DFT-PBEsol predicts that AlB2N3 in P63mc ((0001) biaxial strain, ε = -0.5%) has a theoretical band gap of 3.52 eV.
DFT-PBE gives a 2D sheet of niobium(IV) sulfide (same cell size and shape as VS2) a theoretical band gap of 0.00 eV.
revPBE gives O6Pb2SnTi in Pmm2 (applied [100]–[010] shear of +6.75%) a theoretical band gap of 1.94 eV.
GW (G0W0@PBE) gives ordered Sc0.5Al0.5N in P4/mmm ((110) biaxial strain, ε = +2%) a theoretical band gap of 1.72 eV.